DFT results

Crystal & Case & Method & Remark & Result \\
\hline
orthorhombic Hf$_{0.5}$Zr$_{0.5}$O$_{2}$ slab between the (111) surfaces of two TiN electrodes, with a further 5.6 O atoms per square nanometre & added O atom (bonded to 6 Ti at 2.22 to 2.25 Å; 3.5 Å into the electrode from the electrode's outer plane that the polarization points towards) at O on N's site (3.5 Å into the electrode from the electrode's outer plane that the polarization points towards) in a stack & PBEsol ΔSCF on r2SCAN geometries & atoms' shifts narrowly missed their lab check; one small model of the interface; the oxide has a head-to-head domain wall & O 1s CEBE (zero at E$_{F}$, scale calibrated to one measured line) 531.33 eV \\
hydroxylated anatase TiO$_{2}$(001) surface (4.7 terminal OH/nm²) & surface O atom (bonded to Ti, and to Mg of the adsorbate; 0.3 Å below the adsorbate-free surface's top heavy atom) beside the adsorbed product of the step O-H* + MgCp2 → O-Mg(C5H5)* + CpH, coverage 0.78 per nm² & PBEsol ΔSCF on r2SCAN+rVV10 geometries & its lab check passed, but had no case like this; the real surface's full reconstruction is left out; the product may have lower forms & binding energy E$_{b}$ of the oxygen 1s level with respect to the vacuum level of the surface without adsorbates (calibrated to one measured line) 535.19 eV; E$_{B}$(O 1s) − E$_{B}$(substrate O 1s) -0.49 eV \\